Computed values

At the ωB97M-V//r²SCAN+rVV10 with a CCSD(T) cluster correction level, the reaction GeH2(g) + H* → GeH3* (insertion in a surface bond) at a surface Si atom on H-covered Si(110) (1.25 nm² cell) (remark: not checked against measurements) shows an adsorption energy before reaction (negative if bound) of -0.69 eV and a reaction energy (from the separated reactants to the product) of -2.03 eV. At the HSE06-D3(BJ)//r²SCAN+rVV10 level, the etch step (*O)Si(OH)3 + H2O(g) → *OH + Si(OH)4(g) (H2O breaking the last Si-O back bond, with a neighbouring group of the surface as the proton's relay; once the site has reacted with 1 H2O) on geminal-silanol-terminated α-quartz SiO2(0001) (9.7 OH nm⁻²) (simulation cell of 1.44 nm²) (remark: not checked against measurements) shows an adsorption energy before reaction (negative if bound) of -0.64 eV, a reaction energy (from the separated reactants to the separated products) of 0.85 eV, a reaction energy (from the separated reactants to the adsorbed products, before desorption) of -0.20 eV and a desorption energy of the gaseous product of 1.05 eV.